First-principles data

According to HISS, a Ga vacancy near the interface of Al2O3 on GaN(0001) (3.4 Å into the GaN from interface 1 (Ga-face (0001) GaN against Al2O3), site bonded to 4 N) (remark: one site in one model; the defect moves or rebonds away from this site; includes a wider rearrangement of the stack; not converged with the cell's size; the same calculation in HSE06 missed its lab check) has a transition level above valence band of GaN (+4/+3) of 0.79 eV, a transition level above valence band of GaN (+3/+2) of 1.52 eV and a transition level above valence band of GaN (+2/-3) of 2.24 eV.

At the DFT-HSE06 level, interstitial H near the interface of Si3N4 on the polar faces of GaN (5.4 Å into the GaN from interface 2, the N face, (000-1), of GaN against Si3N4, bonded to 1 Ga + 1 N at charge +1, bonded to 3 Ga at charge -1) (remark: one site in one model; this method missed its lab check) shows a transition level above valence band of GaN (+1/-1) of 2.73 eV, a transition level below conduction band of GaN (+1/-1) of 0.48 eV, a transition level above valence band of amorphous Si3N4 (+1/-1) of 2.48 eV and a transition level below conduction band of amorphous Si3N4 (+1/-1) of 1.96 eV.

At the TASK level, a vacant N site close to the coherent, pseudomorphic Al0.25Ga0.75N/GaN(0001) interface (6.2 Å into the GaN from interface 2 (N-face (000-1) GaN against Al0.25Ga0.75N), site bonded to 4 Ga) (remark: one site in one model; a metastable level in HSE06; the same calculation in HSE06 missed its lab check) shows a transition level above valence band of GaN (+3/+2) of 0.04 eV.

According to DFT-r2SCAN, near-interface V_O, SiO2 on the polar faces of GaN (interface 1, GaN (0001) (Ga face)/amorphous SiO2, d = 0.7 Å into the SiO2, site bonded to 2 Ga + 1 Si atoms) (remark: one site in one model; one charge is only metastable; includes a wider rearrangement of the stack; the same calculation in HSE06 missed its lab check) has a transition level above valence band of GaN (-1/-2) of 3.31 eV.

At the DFT-HSE06 level, gallium vacancy near the heterointerface of pseudomorphic Al0.5Ga0.5N grown on GaN(0001) (6.0 Å from interface 2 into the Al0.5Ga0.5N facing the N-polar (000-1) face of GaN, bonded to 4 N) (remark: one site in one model; a metastable level; the defect moves or rebonds away from this site; a broken-symmetry spin state; this method missed its lab check) shows a transition level above valence band of GaN (+2/+1) of 0.17 eV, a transition level below conduction band of GaN (+2/+1) of 3.05 eV, a transition level above valence band of Al0.5Ga0.5N (+2/+1) of 0.63 eV and a transition level below conduction band of Al0.5Ga0.5N (+2/+1) of 3.52 eV.

According to HISS, an H interstitial defect near the Al2SiO5–GaN(0001) interface (5.1 Å into the GaN from interface 2, the N face, (000-1), of GaN against Al2SiO5, bonded to 1 Ga + 1 N at charge +1, bonded to 3 Ga at charge -1) (remark: one site in one model; the same calculation in HSE06 missed its lab check) has a transition level above valence band of GaN (+1/-1) of 3.22 eV.